DFT results

LC-ωPBE-D3(BJ)/SMD//B3LYP-D4 predicts that aqueous-phase scission of the silicon–germanium bond in SiF₃-Ge(SiH₃)₃ (a molecular model for SiGe) by the F⁻ ion (1 M etchant, 3 more waters treated explicitly, associative channel) (remark: this method missed its lab check) has a Gibbs energy of the fifth transition state relative to the separated reactants (H transfer, 25 °C) of 4.1 kJ/mol and a Gibbs energy of the product complex relative to the separated reactants (25 °C) of -94.7 kJ/mol.